Simulation summary

crystal; space group; system; method; remark; result
SnSi2; P2/m; As substituting for Si (site 2 of 4), 1 in 16; DFT (LDA); doubtful: it includes the strain energy of another functional's geometry; substitutional energy 0.1 eV
ZnCoO2; Pc; -; DFT-PBEsol; -; "density of electronic states g(E) within roughly 0.4 eV on either side of the Fermi level 0.458 states/eV per atom; highest spin moment of any atom 2.137 μ_B"
ordered PdAu6Al0.5In0.5; Cmmm; -; PET-OMAD-S (machine-learned potential); -; E_f -0.2 eV atom⁻¹
GaVHf; Imma; W-for-vanadium substitution (W_V), 1 in 12; optB88-vdW; -; density of electronic states g(E) within roughly 0.4 eV on either side of the Fermi level 0.893 states/eV per atom
HfCs2BrI5; I4mm; Te-for-Br substitution (Te_Br), 1 in 4; DFT-HSE06; doubtful: it includes the strain energy of another functional's geometry; substitutional energy 2.6 eV
(001)-oriented La3GeS2 surface; Immm; 18.8 Å film; DFT-r2SCAN; -; E_surf 0.9 J m⁻²
(101)-oriented Cu2NiTi surface; P4/nmm; 8.8 Å film; DFT-r2SCAN; -; density of electronic states g(E) within roughly 0.2 eV on either side of the Fermi level 0.633 states/eV per atom
HfZrCS; P-3m1; neutral Hf vacancy, 32-atom cell, from the pure elements; DFT-r2SCAN; -; defect formation enthalpy ΔHf 4.1 eV
Al2Fe3Si; P-3m1; Zn-for-Si substitution (Zn_Si), 1 in 9; BEEF-vdW; -; "density of electronic states g(E) within roughly 0.4 eV on either side of the Fermi level 0.792 states/eV per atom; spin polarization P close to the Fermi level -38.47 %; net magnetic moment of the simulation cell (spin only) 11.67 μ_B; highest spin moment of any atom 1.308 μ_B"
PdSn; Pnma; (110) surface, 8.3 Å film; r2SCAN+SOC; -; electron work function 4.4 eV
MnSrTeO6; P312; neutral Kr interstitial defect (Kr_i), 27-atom cell; mTASK; -; "net magnetic moment of the simulation cell (spin only) 9 μ_B; highest spin moment of any atom 3.221 μ_B"
In3Hf2Mg; Cmmm; Al-for-Mg substitution (Al_Mg), 1 in 6; DFT-r2SCAN; -; density of electronic states g(E) within roughly 0.4 eV on either side of the Fermi level 0.362 states/eV per atom